First-principles data

According to r2SCAN+rVV10, the (101) facet of Ca3CuAg [P21/m] has an E_vac − EF of 2.6 eV.

According to r2SCAN, the (01-1) facet of Ti2Ta4Nb5 [P-1] has an E_vac − EF of 3.9 eV.

According to r2SCAN, the (112) facet of CeCuAsH [P4/nmm] has an E_vac − EF of 3.2 eV.

At the r2SCAN level, the (131) surface of Sc4TeS2 [Cmcm] shows an E_vac − EF of 3.2 eV.

At the r2SCAN level, the (103) facet of SrAg2Sn2 [I4/mmm] shows an E_vac − EF of 3.8 eV.

At the r2SCAN level, the (100) facet of Ta2NbB2 [P4/mbm] shows an E_vac − EF of 4.1 eV.

According to r2SCAN, the (112) facet of Ti4ZnAl11 [P4/mmm] has an E_vac − EF of 4.2 eV.

According to r2SCAN, the (14-50) facet of W6Mo [R-3] has an E_vac − EF of 4.8 eV.

According to r2SCAN+rVV10, the (121) facet of Ba3Au4Sb4 [Immm] has an E_vac − EF of 3.5 eV.

According to r2SCAN, the (210) facet of rutile IrO2 has an E_vac − EF of 5.7 eV.

At the r2SCAN level, the (0001) facet of LiPd [P-6m2] shows an E_vac − EF of 2.5 eV.

At the r2SCAN level, the (001) facet of Ca2Ir2Zn [Immm] shows an E_vac − EF of 1.9 eV.

At the r2SCAN level, the (01-12) facet of Zr5Al2C3 [R-3m] shows an E_vac − EF of 3.4 eV.

According to r2SCAN+rVV10, the (111) facet of Pd3Se4 [Fd-3m] has an E_vac − EF of 5.0 eV.

According to r2SCAN, the (110) facet of SmCu4Ag [F-43m] has an E_vac − EF of 3.8 eV.

According to r2SCAN, the (010) facet of MgAgAl [Amm2] has an E_vac − EF of 4.2 eV.

According to r2SCAN+D4, the (001) surface of Nb3Te2 [I4/mmm] has an E_vac − EF of 3.9 eV.

According to r2SCAN, the (110) facet of Ca2Zn5Si [Cmcm] has an E_vac − EF of 3.0 eV.

At the r2SCAN level, the (010) facet of Zr2Zn2Al [Cmmm] shows an E_vac − EF of 4.7 eV.

According to r2SCAN, the (101) facet of Zr2W3Si4 [Pnma] has an E_vac − EF of 4.0 eV.

At the PBEsol level, the (110) facet of Co5Al3 [Cmmm] shows an E_vac − EF of 4.6 eV.

At the r2SCAN level, the (110) facet of Ti3Re2Pt [P4/mmm] shows an E_vac − EF of 4.7 eV.

According to r2SCAN, the (130) surface of Zr3BeO [Cmcm] has an E_vac − EF of 3.8 eV.

According to r2SCAN, the (010) facet of La3Si [Pnma] has an E_vac − EF of 2.5 eV.